* In₆P₅As (#5), neutral In vacancy (site 2 of 3), 36-atom cell, from the pure elements: r²SCAN (remark: doubtful) formation energy 4.6 eV
* Li₂CaHfF₈ (lithium calcium hafnium fluoride) (#82), neutral F vacancy (next to 1 Li), 24-atom cell, from the pure elements: r2SCAN+rVV10 formation energy 6.9 eV
* Hf₂TiS₆ (hafnium titanium sulfide), neutral S vacancy in a sheet, 36-atom cell, from the pure elements: r2SCAN+D3(BJ) (remark: doubtful: it includes the strain energy of another functional's geometry) formation energy 2.9 eV
* La2YSc (Cm), neutral Y vacancy, 36-atom cell, from the pure elements: LDA (remark: doubtful: it includes the strain energy of another functional's geometry) formation energy 1.6 eV
* intermetallic Y₂AgCu₄Ga₃ (#115), neutral Y vacancy, 30-atom cell, from the pure elements: HSE06 (remark: doubtful: it includes the strain energy of another functional's geometry) formation energy 4.0 eV
* intermetallic TiTaRu₆ (#123), neutral Ru vacancy (next to 8 Ru, 2 Ta and 2 Ti), 32-atom cell, from the pure elements: SG4 (remark: doubtful: it includes the strain energy of another functional's geometry) formation energy 2.4 eV
* MgLa2Ni3Sb4 (P-4m2), neutral Ni-on-Sb antisite (site 3 of 3), 30-atom cell, from the pure elements: HSE06 (remark: doubtful: it includes the strain energy of another functional's geometry) formation energy 2.4 eV
* V3Mo5N8 (P2/m), neutral N vacancy (site 3 of 4), 32-atom cell, from the pure elements: optB88-vdW (remark: doubtful: it includes the strain energy of another functional's geometry) formation energy 2.9 eV